## CdS5Zn4 (#160), (0001) in-plane biaxial strain of -2.4%
Stillinger-Weber (force field) results
energy relative to the unstrained cell: 8.330 meV/atom
mean in-plane stress, positive in tension: -2.667 GPa

## Ag2Al2Cu (#71), (001) in-plane biaxial strain of -0.5%
PBE results
volume: 15.8 Å³ per atom